Computed values

RPBE//rev-vdW-DF2 gives the reaction Ru(chd)(CO)3* + O* → Ru(cyclo[CH2CHCHCHCHCH])(CO)3* + OH* on Ru(10-11) (chd: 1,3-cyclohexadiene) (remark: this method puts whole depositions too far uphill; an adsorbate's ring lies on the surface, and has nearly left its metal) a reaction energy with each species adsorbed separately of -0.14 eV.
HSE06-D3(BJ)//r²SCAN+rVV10 with a CCSD(T) cluster correction gives the etch step (*N)2(*NH)SiH + HF(g) + HF(g) → (*N)2SiHF···*NH2 + HF(g) (HF adding across the Si-N back bond (to *NH), with a second HF as the proton's relay) on β-Si3N4 (0001) slab, Si-H coverage 6.0 nm⁻² and NH coverage 6.0 nm⁻² (computational cell spanning 1.50 nm² in the surface plane) (remark: r2SCAN+rVV10 missed its lab check on barriers) an energy barrier from the adsorbed reactants to the transition state of 0.68 eV, a saddle-point energy relative to the separated-reactant asymptote of -0.11 eV, an energy barrier for the back reaction from the adsorbed product complex of 0.20 eV and an overall reaction barrier, taken as the greatest climb from any state to a later one on the energy profile including desorption of 0.91 eV.
r2SCAN gives GaAlAs2 (P-4m2) with S on 1.56% of the As sites (3.4×10²⁰ cm⁻³) (ordered alloy, periodic array of neutral dopants, at the undoped r2SCAN lattice, site symmetry mm2) (remark: not checked against measurements) an average S nearest-neighbor distance of 2.478 Å, a shortest bond length around S of 2.403 Å, a length of the longest bond between sulfur and its nearest neighbours of 2.554 Å, a displacement of the S atom from its ideal lattice site of 0.03 Å and a ⟨dNN⟩ of the replaced atom in the pure host of 2.457 Å.
LAK on r²SCAN geometries predicts that an O atom (bonded to 2 Ga and 1 Zn; to 2 Ga and 2 Zn without the defect; 2.67 Å from the defect) at an O vacancy holding two H (charge 0; as two H on metals; the missing O was bonded to 2 Ga and 1 Zn; nearest metals Ga at 1.7 Å, Zn at 2.6 Å, Ga at 2.6 Å, Ga at 3.1 Å and Ga at 3.1 Å) in amorphous In-Ga-Zn oxide (In:Ga:Zn = 1:2:1) (remark: such values missed their lab check; a learned potential made the glass; includes a lasting rearrangement of the glass) has an electric quadrupole coupling constant C_Q of the O-17 nucleus of -3.96 MHz.
HSE06 on r²SCAN geometries predicts that a Zn atom (neighbours O at 1.96, 1.99 and 2.04 Å; H at 1.67 Å; nearest metal Zn at 2.83 Å; 1.67 Å from the defect) at an O vacancy holding two H (charge 0; as two H on metals; the missing O was bonded to 4 Zn; nearest metals Zn at 1.7 Å, Zn at 2.0 Å, Zn at 2.5 Å, Zn at 3.1 Å and Zn at 3.4 Å) in amorphous In-Zn oxide (In:Zn = 1:3) (remark: such values missed their lab check; a learned potential made the glass; includes a lasting rearrangement of the glass) has a nuclear quadrupole coupling constant C_Q of ⁶⁷Zn of -8.5 MHz and an electric field gradient asymmetry parameter of 0.61.
HSE06-D3(BJ)//r²SCAN+rVV10 gives the reaction Al(CH3COO)2* + F* + CH3COOH(g) → Al(CH3COO)3* + HF(g) at a top Al atom (originally bonded to 3 O and 3 F) on F-terminated α-Al2O3(0001) (15.3 F/nm²) (simulation cell with a 1.37 nm² cross-section parallel to the surface) (remark: not checked against measurements) a ligand-uptake reaction energy of -0.11 eV.
optB88-vdW on rev-vdW-DF2 geometries gives an ordered monolayer of the thiol C18H38S (R-SH → RS* + ½ H2, R = octadecyl) on pristine (100) face of TiC (packing density 5.36 molecules/nm², 1 per supercell) (remark: this kind of calculation missed its lab check; such changes were mostly too negative; noisy by about 0.05 eV) a WF shift vs. uncoated substrate of -2.10 eV.
harmonic transition-state theory on RPBE//rev-vdW-DF2 gives the reaction SiBr3Cl* → SiBr3* + Cl* on Si-terminated HfSi(210) (axes b < c < a) (remark: the path may rise further; only an estimate, as no saddle converged; further bonds break past the saddle; the reactant is unbound in this method, so this means little) a lg(k_fwd/s⁻¹) at 200 °C of 12.0, a lg(k_fwd/s⁻¹) at 300 °C of 12.0 and a lg(k_fwd/s⁻¹) at 400 °C of 12.0.
ωB97X-D3(BJ) gives the entrance-channel complex of the gas-phase Ta(CH3)Cl4 + Al(CH3)3 → Ta(CH3)2Cl3 + Al(CH3)2Cl exchange reaction (singlet spin state) a d(Ta–Cl) for the bond broken by the reaction of 2.37 Å, a Mayer bond order (MBO) of the Ta–Cl bond cleaved during the reaction of 0.92, a d(Al–C) for the bond broken by the reaction of 1.97 Å, a Mayer bond order (MBO) of the Al–C bond cleaved during the reaction of 1.04, a r(Ta–C) for the bond made in the reaction of 4.04 Å and a MBO of the Ta–C bond that forms in the reaction of 0.02.
optB86b-vdW gives a bilayer of ZrSSe (Se-Zr-S from the bottom) on SnSe2 in AbC AcB stacking (sites lettered from the bottom, anions in capitals, strained to a common lattice) (remark: not checked against measurements) an electrostatic potential of the top vacuum region relative to the bottom one of 97.6 mV, an interlayer shear phonon frequency with the layers treated as rigid of 12.8 cm-1 and a rigid-layer breathing mode frequency of 30.6 cm-1.
HSE06-D3(BJ)//r²SCAN+rVV10 gives the reaction Hf* + 4 F* + 4 Zn(C2H5)2(g) → Hf(C2H5)4(g) + 4 ZnF(C2H5)(g) at the added Hf atom (originally bonded to 6 F) on HfF4(100) slab with one more HfF4 unit (simulation cell with a 1.52 nm² cross-section parallel to the surface) (remark: r2SCAN+rVV10 missed its lab check on which materials etch) an overall reaction energy per atom removed of 6.50 eV.
r2SCAN gives an In atom (with a share of the trapped electrons; neighbours O at 2.17, 2.19, 2.19 and 2.27 Å; nearest metal In at 2.99 Å; 1.89 Å from the defect) at an O vacancy with one H 2.9 Å away (charge -1; as H on metal; the missing O was bonded to 3 In and 1 Zn; the metals nearest to the vacant site are In at 1.9 Å, In at 2.1 Å, Zn at 2.2 Å, In at 2.2 Å and In at 3.6 Å) in amorphous multicomponent oxide with In, Ga and Zn cations in a mole ratio of 4:1:1 (remark: not checked against measurements; a learned potential made the glass; it may ionize in a larger cell; metals trap two of the electrons, and in HSE06 such forms are almost never as stable as charge +1; without the cell's charged background, about 0.2 eV higher per unit of positive charge; with the core hole its sign may differ) an In 1s XPS binding energy shift (initial-state approximation) referenced to the mean of all In sites in the defect-free film of 0.32 eV and an initial-state In 1s core-level binding energy shift relative to the same atom in the defect-free structure of 0.12 eV.